* 1T-zirconium(IV) telluride: r²SCAN+rVV10 (remark: without scattering by electrons; metallic, and in good metals electrons carry most of the heat; the lattice part leaves out scattering by electrons, so may be too high) electronic thermal conductivity by Wiedemann Franz at 300 K (PBEsol + spin-orbit coupling) 13.00 W/(m K), lattice thermal conductivity along a at 300 K by the Boltzmann equation in r2SCAN 8.89 W/(m K), lattice thermal conductivity along b at 300 K by the Boltzmann equation in r2SCAN 8.89 W/(m K), lattice thermal conductivity along c at 300 K by the Boltzmann equation in r2SCAN 1.58 W/(m K), mean lattice thermal conductivity with one isotope of each element at 300 K by the Boltzmann equation in r2SCAN 6.56 W/(m K), lattice thermal conductivity in its best direction at 300 K by the Boltzmann equation in r2SCAN 8.89 W/(m K)
* cubic PdIn$_2$ in Fm$\bar{3}$m: DFT-r2SCAN (remark: without scattering by electrons; metallic, and in good metals electrons carry most of the heat; the lattice part leaves out scattering by electrons, so may be too high) electronic thermal conductivity by Wiedemann Franz at 300 K 120.00 W/(m K), lattice thermal conductivity along a at 300 K by the Boltzmann equation in r2SCAN 3.97 W/(m K), lattice thermal conductivity along b at 300 K by the Boltzmann equation in r2SCAN 3.97 W/(m K), lattice thermal conductivity along c at 300 K by the Boltzmann equation in r2SCAN 3.97 W/(m K), mean lattice thermal conductivity with one isotope of each element at 300 K by the Boltzmann equation in r2SCAN 3.98 W/(m K), lattice thermal conductivity in its best direction at 300 K by the Boltzmann equation in r2SCAN 3.97 W/(m K)
* TiMoN2 in Pmmn: DFT-r2SCAN (remark: without scattering by electrons; metallic, and in good metals electrons carry most of the heat; the lattice part leaves out scattering by electrons, so may be too high) electronic thermal conductivity by Wiedemann Franz at 300 K 28.00 W/(m K), lattice thermal conductivity along a at 300 K by the Boltzmann equation in r2SCAN 65.85 W/(m K), lattice thermal conductivity along b at 300 K by the Boltzmann equation in r2SCAN 54.21 W/(m K), lattice thermal conductivity along c at 300 K by the Boltzmann equation in r2SCAN 42.64 W/(m K), mean lattice thermal conductivity with one isotope of each element at 300 K by the Boltzmann equation in r2SCAN 65.73 W/(m K), lattice thermal conductivity in its best direction at 300 K by the Boltzmann equation in r2SCAN 65.85 W/(m K)